With DD-r²SCAN, we obtain for interstitial N in HfZrO4 in Pc (net spin 1 μB at charge +2 and 0 μB at charge +1, in a metastable form at charge +1) (remark: the host also self-traps holes; such barriers missed their lab check, and real ones can be far lower) an Eb (Marcus), hole capture, q = +1 of 0.01 eV. With HSE06, we obtain for a N–H defect pair (N_{O}–H_{i}) in β-gallia in No. 12 (on the O site with 3 Ga neighbours at a mean 1.87 Å, net spin 1 μB at charge +1 and 0 μB at charge 0, in a metastable form at charge +1) (remark: one charge is never the lowest (negative U); from an extrapolated curve; such barriers missed their lab check, and real ones can be far lower) an electron capture barrier from Marcus theory (initial charge state +1) of 1.32 eV. Calculations on an interstitial W atom (W_{i}) in ZB gallium(III) arsenide (net spin 2 μB at charge +2 and 1 μB at charge +1) with DD-r²SCAN (remark: such barriers missed their lab check, and real ones can be far lower) yield an electron capture barrier from Marcus theory (initial charge state +2) of 0.76 eV and an Eb (Marcus), hole capture, q = +1 of 0.12 eV.